formula  space group  system  theory  remark  result
La3Si2N3O4  I-4m2  neutral Cu interstitial defect (Cu_i), 60-atom host supercell  r2SCAN meta-GGA  -  largest displacement of a host atom 0.210 Å
ZrWMoN2  Cc  -  PET-MAD-S 1.6 (machine-learned potential)  without LO-TO splitting  top zone-centre optical mode 630 1/cm
ZrTi2VN4  F222  -  vdW-DF  -  electronic density of states near the Fermi level (within about 0.4 eV) 0.474 states/eV per atom; max. atomic spin moment ms 1.588 μB
iron tetraphosphide (FeP4)  -  slab model of the (110) surface, about 9 Å thick, with antimony in place of the outermost phosphorus  r2SCAN meta-GGA  -  electron affinity 3.9 eV
2H-TaS2  P63/mmc  Ge substituting for S, 1 in 16  HISS+SOC  -  electronic density of states near the Fermi level (within about 0.4 eV) 0.382 states/eV per atom
FePtNi  -  slab model of the (100) surface, ~8 Å thick, indexed on the ordered crystal's axes, outermost Fe replaced by Pd  HSE06 hybrid DFT  -  vacuum work function 4.8 eV
Ru2CoCuAl2  P4/mmm  (101) surface, thickness t = 8.3 Å  HSE06 hybrid DFT  -  electronic density of states near the Fermi level (within about 0.2 eV) 0.537 states/eV per atom
NiAs-type PtSn  -  -  r2SCAN meta-GGA  -  electronic density of states near the Fermi level (within about 0.4 eV) 0.351 states/eV per atom
tetragonal silver tantalate  -  (101) surface, thickness t = 8.0 Å  HSE06 hybrid DFT  -  electron affinity 3.6 eV
Hf3Ir2RhAl3  P-62m  -  MS-PBEl  doubtful: it includes the strain energy of another functional's geometry  formation energy per atom -0.9 eV/atom
barium hafnium sulfide (BaHfS3)  Pnma  (001) surface, thickness t = 10.4 Å  HSE06 hybrid DFT  doubtful: the cells may differ in a second way, such as a distortion that only some of them made, so their differences needn't come from the stated change  calculated VBM–CBM gap 2.0 eV
Ti3Pt2NiSi3  P3m1  (11-20) surface, thickness t = 6.1 Å  PET-OMat-S (machine-learned potential)  -  surface energy σ 2.0 J/m²
IrPd  Fddd  -  GGA-PBEsol  -  Debye temperature from elastic constants 379.0 K
Pt2Cu  -  (0001) film, about 13 Å thick  LDA (VWN)  doubtful  electronic density of states near the Fermi level (within about 0.2 eV) 1.093 states/eV per atom
K2CdGeSe3S  Cm  -  SCAN  -  hole effective mass mh* harmonically averaged over directions 0.931 mₑ
SbSeS  Cm  -  PET-OMat-S+D3(BJ) (machine-learned potential)  -  shear modulus (VRH average) 14.38 GPa; E_Hill 37.43 GPa; max. Γ phonon freq. (computed cell) 358.5 1/cm; energy of mixing ΔE_mix (reference states: SbSe2 and SbS2, both in space group C2/m) 11.08 meV per atom; Poisson's ratio (Voigt–Reuss–Hill average) 0.302
Pb2ZrNbO6  R3m  Ga dopant on a Pb site (Ga_Pb) (site 1 of 2), 1 of 8 replaced  r2SCAN meta-GGA  -  ΔE_sub -0.6 eV
cupric oxide (CuO)  I4/m  Fe dopant on a Cu site (Fe_Cu), 1 of 16 replaced  r2SCAN meta-GGA  doubtful: the cells may be in different spin or electronic states, so their differences needn't come from the stated change  ΔE_sub -2.6 eV
NbRu3Ni2Al4  Amm2  -  r2SCAN meta-GGA  -  unit-cell edge length a 3.078 Å; b 4.182 Å; unit-cell parameter c 20.66 Å
LaScGa2  Fm-3m  -  r2SCAN meta-GGA  -  unit-cell edge length a 7.147 Å
2H-SnS2  P-3m1  Li substituting for Sn, 16.7% Li  rVV10  doubtful: it relaxed to a cell whose proportions differ from the given one's by over 8%  total magnetic moment per cell 2.562 μB; max. atomic spin moment ms 0.294 μB
Zn4SeTe3  P-43m  neutral Te interstitial, 32-atom cell  MS1  -  calculated largest energy gap near the Fermi level 1.317 eV; calculated energy gap between occupied and unoccupied states 1.317 eV
pyrite-type SnO2  Pa-3  P substituting for O, 1 in 16  r2SCAN meta-GGA  -  ΔE_sub 6.2 eV
Ta2Mo3  P4/mmm  (001) surface, 8.0 Å film  GGA-PBEsol  -  surface energy σ 4.0 J/m²
La2AgCu  Pmn21  (100) surface, 7.0 Å film  BLYP  -  calculated VBM–CBM gap 0.0 eV
CoNi2Al4  C2/m  (001) surface, thickness t = 12.4 Å  SOGGA  doubtful: it includes the strain energy of another functional's geometry  surface energy σ 2.7 J/m²
Ca4RhAg3  R-3m  -  PET-OMAD-S (machine-learned potential)  -  K0 48 GPa
MoSi2-type Au2Al  -  (100) surface, thickness t = 8.3 Å  DFT-LDA  -  electronic density of states near the Fermi level (within about 0.2 eV) 0.314 states/eV per atom
MgYAu2Zn2  P-3m1  (11-20) surface, thickness t = 8.9 Å  DFT-LDA  -  vacuum work function 3.8 eV
Cd4HgZn2S7  Cm  Sb dopant on a S site (Sb_S) (site 3 of 7), 1 of 21 replaced  HSE06 hybrid DFT  -  calculated energy gap between occupied and unoccupied states 0.919 eV; total magnetic moment per cell 1 μB; max. atomic spin moment ms 0.280 μB
Mg6Zn2SeS5Te2  Fmm2  -  GGA-PBEsol  -  atomic volume 24 Å³/atom
Nb5In2  C2/m  (100) surface, 9.9 Å film  r2SCAN meta-GGA  -  surface energy σ 2.0 J/m²